Simulation summary

formula	symmetry	case	functional	work function [eV]
orthorhombic CoNi2	Immm	(001) surface plane, film thickness 14.7 Å	DFT (LDA)	5.02